{"formula": "AlH(CH2CHCH2)(ads) → Al(CH2CHCH2)(ads) + H(ads) on Al-terminated NiAl(100)", "xc": "RPBE//rev-vdW-DF2", "remark": "this method puts whole depositions too far uphill", "reaction energy with each species adsorbed separately [eV]": -0.12}
{"formula": "Ru(acac)2(CO)2 adsorbed on Al-terminated RuAl(100) precovered with 2.5 CH3 per nm²", "case": "1.61 nm² cell, acac: acetylacetonate", "xc": "r2SCAN+rVV10//rev-vdW-DF2", "remark": "the same calculation in rev-vdW-DF2 missed its lab check on clean surfaces", "Ead (negative = bound) [eV]": -4.35, "adsorption energy relative to that on the clean surface (positive = destabilized) [eV]": 0.10}
{"formula": "an As vacancy near the interface of HfO2 on In-terminated InAs(001)", "case": "5.0 Å into the InAs from interface 1, the upper cation-terminated (001) face of InAs against HfO2, at a site bonded to 4 In", "xc": "hybrid DFT (HSE06)", "remark": "one site in one model; one charge is only metastable; the defect moves or rebonds away from this site; not converged with the cell's size; this method missed its lab check", "thermodynamic charge transition level ε(-1/-3) referenced to the InAs valence band maximum [eV]": 1.09, "trap depth below the InAs conduction band edge, -1/-3 transition [eV]": -0.84, "E(-1/-3) − EV, with EV of amorphous HfO2 [eV]": 3.61, "trap depth below the conduction band of amorphous HfO2, -1/-3 transition [eV]": 1.94, "thermodynamic charge transition level ε(-2/-3) referenced to the InAs valence band maximum [eV]": 1.07, "trap depth below the InAs conduction band edge, -2/-3 transition [eV]": -0.83}
{"formula": "amorphous Ga-Zn-O with Ga:Zn = 1:1", "case": "H atom (neighbours Ga at 1.56 Å (which has 3 O); nearest O at 2.40 and 2.72 Å) at an O vacancy with one H 3.2 Å away (charge 0; as H on metal; the missing O was bonded to 2 Ga and 1 Zn; the metals nearest to the vacant site are Ga at 1.6 Å, Zn at 1.7 Å, Zn at 2.6 Å, Ga at 3.1 Å and Ga at 3.2 Å)", "xc": "HSE06 on r2SCAN geometries", "remark": "a learned potential made the glass; this form is never the stable one in HSE06", "s-like net spin within the atom's PAW radius [electrons]": 0.013}
{"formula": "reconstructed β-Si3N4(0001) without any termination", "case": "one impact of a neutral 35 eV Ar atom, incident along the normal, aimed at a point 0.1 Å from the highest Si atom, on a line that passes 0.10 Å from Si 0.6 Å below the top and 1.66 Å from N at the top, slab at 0 K", "xc": "r2SCAN+rVV10 on r2SCAN geometries", "remark": "not checked against measurements; one trajectory, not a mean", "energy of the relaxed post-impact slab and all outgoing species at rest, relative to the initial slab plus the isolated projectile [eV]": 0.70}
{"formula": "rock-salt MgO", "case": "complex of Sc replacing Mg and Sc replacing Mg, charge 0, spin 1, about D2h symmetry, nucleus: O with 5 Mg at 2.07 to 2.12 Å and 1 Sc at 2.25 Å, 2.25 Å from the atom with the most spin, mean of 4 alike", "xc": "PBEsol on HSE06 geometries", "remark": "the sign means little, as η is near 1", "¹⁷O quadrupolar coupling constant CQ [MHz]": 0.21}
{"formula": "Ge(100)-p(2×2) (clean, buckled dimers)", "case": "C atom (bonded to 3 H and C; 3.1 Å above the adsorbate-free surface's top heavy atom) of intact adsorbed AlEt3, coverage 0.78 per nm²", "xc": "r2SCAN ΔSCF on r2SCAN+rVV10 geometries", "remark": "not checked against measurements; at best metastable, as a reacted form is lower", "ΔBE(C 1s) vs. C bonded to 3 H and C in AlEt3(g) [eV]": -1.49, "initial-state C 1s core-level binding-energy shift (reference: C bonded to 3 H and C in gaseous AlEt3) [eV]": -0.03, "core-hole screening (final-state) term of the C 1s shift relative to C bonded to 3 H and C in gaseous triethylaluminium [eV]": -1.46}
{"formula": "MgZn7Se8", "sg": "F-43m", "case": "Sn on Se's site, an ordered alloy, on the 16e site with 4 Zn neighbours at a mean 2.47 Å", "xc": "r2SCAN with HSE06 band edges", "remark": "a further charge may be stable", "max. stable charge state q [e]": 4}